First-principles data

intermetallic LaYPt10 in #47 was studied in r2SCAN meta-GGA, where its La 5d orbital occupancy per atom equals 2.0, its barycentre of the filled part of the La 5d band referenced to the Fermi energy equals -3.40 eV, its La 4f orbital occupancy per atom equals 0.2, its barycentre of the filled part of the La 4f band referenced to the Fermi energy equals -2.22 eV, its Y 4d orbital occupancy per atom equals 1.8 and its barycentre of the filled part of the Y 4d band referenced to the Fermi energy equals -3.30 eV.

Sc2RhGa in Fm-3m was studied in r2SCAN meta-GGA, where its Sc 3d orbital occupancy per atom equals 1.8, its barycentre of the filled part of the Sc 3d band referenced to the Fermi energy equals -2.19 eV, its Rh 4d orbital occupancy per atom equals 8.4, its barycentre of the filled part of the Rh 4d band referenced to the Fermi energy equals -2.71 eV, its Ga 4s orbital occupancy per atom equals 1.3 and its barycentre of the filled part of the Ga 4s band referenced to the Fermi energy equals -6.82 eV.

Within r2SCAN+rVV10, C12H18ClNO2 in P21 is found to have a C 2p orbital occupancy per atom of 2.9, an occupied C 2p band centre relative to the VBM of -4.28 eV, a H 1s orbital occupancy per atom of 0.7, an occupied H 1s band centre relative to the VBM of -5.14 eV, an O 2p orbital occupancy per atom of 4.4 and an occupied O 2p band centre relative to the VBM of -3.93 eV.

Within r2SCAN meta-GGA, Ti2CAs in #160 is found to have a Ti 3d orbital occupancy per atom of 2.9, a barycentre of the filled part of the Ti 3d band referenced to the Fermi energy of -2.55 eV, a C 2p orbital occupancy per atom of 3.4, a barycentre of the filled part of the C 2p band referenced to the Fermi energy of -3.43 eV, an As 4s orbital occupancy per atom of 1.6 and a barycentre of the filled part of the As 4s band referenced to the Fermi energy of -11.31 eV.

intermetallic SrCa2Ag in #99 was studied in r2SCAN meta-GGA, where its Ag 4d orbital occupancy per atom equals 9.9 and its barycentre of the filled part of the Ag 4d band referenced to the Fermi energy equals -4.93 eV.

FeSn2F6 (iron tin fluoride) in #14 was studied in r2SCAN+U, where its F 2p orbital occupancy per atom equals 5.7 and its occupied F 2p band centre relative to the VBM equals -5.18 eV.

Within r2SCAN+rVV10, K3TlPu2S6 (potassium thallium plutonium sulfide) in #12 is found to have a Pu 5f orbital occupancy per atom of 5.0, an occupied Pu 5f band centre relative to the VBM of -1.61 eV, a S 3p orbital occupancy per atom of 4.7 and an occupied S 3p band centre relative to the VBM of -2.12 eV.

Within r2SCAN+rVV10, C16H26Cl2N2O16 in #2 is found to have a C 2p orbital occupancy per atom of 2.6, an occupied C 2p band centre relative to the VBM of -5.59 eV, a H 1s orbital occupancy per atom of 0.6, an occupied H 1s band centre relative to the VBM of -6.01 eV, an O 2p orbital occupancy per atom of 4.6 and an occupied O 2p band centre relative to the VBM of -4.03 eV.

Within r2SCAN+rVV10, NiTa2TeSe4 in #63 is found to have a Ni 3d orbital occupancy per atom of 8.8, a barycentre of the filled part of the Ni 3d band referenced to the Fermi energy of -2.22 eV, a Ta 5d orbital occupancy per atom of 3.8, a Te 5s orbital occupancy per atom of 1.8, a barycentre of the filled part of the Te 5s band referenced to the Fermi energy of -11.89 eV and a Te 5p orbital occupancy per atom of 4.2.

Within r2SCAN+rVV10, KCdCl3 (potassium cadmium chloride) in #62 is found to have a K 3p orbital occupancy per atom of 6.0, an occupied K 3p band centre relative to the VBM of -11.21 eV, a Cd 4d orbital occupancy per atom of 10, an occupied Cd 4d band centre relative to the VBM of -6.45 eV, a Cl 3p orbital occupancy per atom of 5.7 and an occupied Cl 3p band centre relative to the VBM of -1.25 eV.

V6FeGe (vanadium iron germanide) in #200 was studied in r2SCAN meta-GGA, where its V 3d orbital occupancy per atom equals 4.0, its barycentre of the filled part of the V 3d band referenced to the Fermi energy equals -1.74 eV, its Fe 3d orbital occupancy per atom equals 6.8, its barycentre of the filled part of the Fe 3d band referenced to the Fermi energy equals -2.39 eV, its Ge 4s orbital occupancy per atom equals 1.3 and its barycentre of the filled part of the Ge 4s band referenced to the Fermi energy equals -9.92 eV.

Ru2LaAsN in #63 was studied in r2SCAN meta-GGA, where its La 5d orbital occupancy per atom equals 1.9, its barycentre of the filled part of the La 5d band referenced to the Fermi energy equals -3.10 eV, its La 4f orbital occupancy per atom equals 0.2, its barycentre of the filled part of the La 4f band referenced to the Fermi energy equals -2.23 eV, its Ru 4d orbital occupancy per atom equals 7.0 and its barycentre of the filled part of the Ru 4d band referenced to the Fermi energy equals -2.96 eV.

Within r2SCAN meta-GGA, ZrRuB4 (zirconium ruthenium boride) in #65 is found to have a Zr 4d orbital occupancy per atom of 2.8, a barycentre of the filled part of the Zr 4d band referenced to the Fermi energy of -4.19 eV, a Ru 4d orbital occupancy per atom of 7.1, a barycentre of the filled part of the Ru 4d band referenced to the Fermi energy of -3.78 eV, a B 2p orbital occupancy per atom of 2.5 and a barycentre of the filled part of the B 2p band referenced to the Fermi energy of -5.56 eV.

Within r2SCAN+rVV10, C5H13ClN2O in P21 is found to have a N 2p orbital occupancy per atom of 4.0, an occupied N 2p band centre relative to the VBM of -6.11 eV, a Cl 3p orbital occupancy per atom of 5.7 and an occupied Cl 3p band centre relative to the VBM of -0.64 eV.

intermetallic Ta2NbPd8 in #12 was studied in r2SCAN meta-GGA, where its Ta 5d orbital occupancy per atom equals 3.7, its barycentre of the filled part of the Ta 5d band referenced to the Fermi energy equals -3.29 eV, its Nb 4d orbital occupancy per atom equals 4.0, its barycentre of the filled part of the Nb 4d band referenced to the Fermi energy equals -2.92 eV, its Pd 4d orbital occupancy per atom equals 9.2 and its barycentre of the filled part of the Pd 4d band referenced to the Fermi energy equals -3.67 eV.

Within r2SCAN+rVV10, RbNaPb2I6 (rubidium sodium lead iodide) in #146 is found to have a Rb 4p orbital occupancy per atom of 6.0, an occupied Rb 4p band centre relative to the VBM of -10.18 eV, a Pb 6s orbital occupancy per atom of 2.0, an occupied Pb 6s band centre relative to the VBM of -7.13 eV, a Pb 6p orbital occupancy per atom of 1.6 and an I 5p orbital occupancy per atom of 5.4.

Within r2SCAN meta-GGA, In2Ba3GeSi in #44 is found to have a Ge 4s orbital occupancy per atom of 1.5, a barycentre of the filled part of the Ge 4s band referenced to the Fermi energy of -7.93 eV, a Ge 4p orbital occupancy per atom of 3.7, a barycentre of the filled part of the Ge 4p band referenced to the Fermi energy of -1.65 eV, a Si 3p orbital occupancy per atom of 3.6 and a barycentre of the filled part of the Si 3p band referenced to the Fermi energy of -1.68 eV.

Within r2SCAN+U, LiCuInF6 in P42nm is found to have a F 2p orbital occupancy per atom of 5.6 and an occupied F 2p band centre relative to the VBM of -2.84 eV.

Ce3PuO7 (cerium plutonium oxide) in #63 was studied in r2SCAN+U, where its Ce 5d orbital occupancy per atom equals 1.2, its barycentre of the filled part of the Ce 5d band referenced to the Fermi energy equals -4.46 eV, its Ce 4f orbital occupancy per atom equals 1.0, its barycentre of the filled part of the Ce 4f band referenced to the Fermi energy equals -1.07 eV, its Pu 6d orbital occupancy per atom equals 1.4 and its barycentre of the filled part of the Pu 6d band referenced to the Fermi energy equals -4.81 eV.

intermetallic Zr4TaGa3 in #140 was studied in r2SCAN meta-GGA, where its Ga 4p orbital occupancy per atom equals 2.5 and its barycentre of the filled part of the Ga 4p band referenced to the Fermi energy equals -2.16 eV.

Within r2SCAN meta-GGA, Ta3O7F in Cmmm is found to have a Ta 5d orbital occupancy per atom of 2.3, an occupied Ta 5d band centre relative to the VBM of -4.02 eV, an O 2p orbital occupancy per atom of 4.9, an occupied O 2p band centre relative to the VBM of -2.56 eV, a F 2p orbital occupancy per atom of 5.5 and an occupied F 2p band centre relative to the VBM of -6.64 eV.

CeYCl5 (cerium yttrium chloride) in #11 was studied in r2SCAN+U, where its Ce 5d orbital occupancy per atom equals 1.4, its occupied Ce 5d band centre relative to the VBM equals -4.89 eV, its Ce 4f orbital occupancy per atom equals 1.3, its occupied Ce 4f band centre relative to the VBM equals -1.08 eV, its Y 4d orbital occupancy per atom equals 1.5 and its occupied Y 4d band centre relative to the VBM equals -4.50 eV.

MnN2F2 in #12 was studied in r2SCAN+rVV10, where its Mn 3d orbital occupancy per atom equals 5.2, its occupied Mn 3d band centre relative to the VBM equals -1.72 eV, its N 2p orbital occupancy per atom equals 3.0, its occupied N 2p band centre relative to the VBM equals -6.68 eV, its F 2p orbital occupancy per atom equals 5.7 and its occupied F 2p band centre relative to the VBM equals -5.24 eV.

Zr2Ni3Si5 in Ibam was studied in r2SCAN meta-GGA, where its Zr 4d orbital occupancy per atom equals 3.3, its barycentre of the filled part of the Zr 4d band referenced to the Fermi energy equals -3.29 eV, its Ni 3d orbital occupancy per atom equals 8.9, its barycentre of the filled part of the Ni 3d band referenced to the Fermi energy equals -3.47 eV, its Si 3p orbital occupancy per atom equals 2.9 and its barycentre of the filled part of the Si 3p band referenced to the Fermi energy equals -5.17 eV.

Ba2PtHfO6 in Fm-3m was studied in r2SCAN meta-GGA, where its Ba 5p orbital occupancy per atom equals 5.9, its occupied Ba 5p band centre relative to the VBM equals -11.07 eV, its Pt 5d orbital occupancy per atom equals 7.6, its occupied Pt 5d band centre relative to the VBM equals -3.85 eV, its Hf 5d orbital occupancy per atom equals 1.9 and its occupied Hf 5d band centre relative to the VBM equals -3.83 eV.

Within r2SCAN+rVV10, Ca2Sc2Bi2As (calcium scandium bismuth arsenide) in #139 is found to have an As 4s orbital occupancy per atom of 1.6, a barycentre of the filled part of the As 4s band referenced to the Fermi energy of -12.03 eV, an As 4p orbital occupancy per atom of 4.3 and a barycentre of the filled part of the As 4p band referenced to the Fermi energy of -4.00 eV.

Y3Bi2Te (yttrium bismuth telluride) in #71 was studied in r2SCAN+rVV10, where its Y 4d orbital occupancy per atom equals 2.0, its Bi 6s orbital occupancy per atom equals 1.6, its barycentre of the filled part of the Bi 6s band referenced to the Fermi energy equals -11.49 eV, its Bi 6p orbital occupancy per atom equals 3.9, its barycentre of the filled part of the Bi 6p band referenced to the Fermi energy equals -2.92 eV and its Te 5s orbital occupancy per atom equals 1.6.

Within r2SCAN meta-GGA, Mg3Rh5P2 (magnesium rhodium phosphide) in #127 is found to have a Rh 4d orbital occupancy per atom of 8.5, a barycentre of the filled part of the Rh 4d band referenced to the Fermi energy of -3.01 eV, a P 3p orbital occupancy per atom of 3.5 and a barycentre of the filled part of the P 3p band referenced to the Fermi energy of -6.06 eV.

Within r2SCAN meta-GGA, intermetallic NbRu2Zn in #225 is found to have a Nb 4d orbital occupancy per atom of 4.1, a barycentre of the filled part of the Nb 4d band referenced to the Fermi energy of -2.76 eV, a Ru 4d orbital occupancy per atom of 7.5, a barycentre of the filled part of the Ru 4d band referenced to the Fermi energy of -2.16 eV, a Zn 3d orbital occupancy per atom of 9.9 and a barycentre of the filled part of the Zn 3d band referenced to the Fermi energy of -6.74 eV.

Within r2SCAN meta-GGA, ScRuIrSi (scandium ruthenium iridium silicide) in #216 is found to have a Si 3p orbital occupancy per atom of 2.8 and a barycentre of the filled part of the Si 3p band referenced to the Fermi energy of -5.30 eV.

Within r2SCAN+rVV10, Ba2Pd2Sb in C2/c is found to have a Ba 5p orbital occupancy per atom of 6.0, a barycentre of the filled part of the Ba 5p band referenced to the Fermi energy of -13.69 eV, a Pd 4d orbital occupancy per atom of 9.6, a barycentre of the filled part of the Pd 4d band referenced to the Fermi energy of -2.58 eV, a Sb 5s orbital occupancy per atom of 1.7 and a barycentre of the filled part of the Sb 5s band referenced to the Fermi energy of -9.30 eV.

Eu(CH3ON)2(HCO2)3 in #5 was studied in r2SCAN meta-GGA, where its N 2p orbital occupancy per atom equals 4.1, its occupied N 2p band centre relative to the VBM equals -5.25 eV, its H 1s orbital occupancy per atom equals 0.7, its occupied H 1s band centre relative to the VBM equals -6.06 eV, its Eu 5d orbital occupancy per atom equals 1.1 and its occupied Eu 5d band centre relative to the VBM equals -4.16 eV.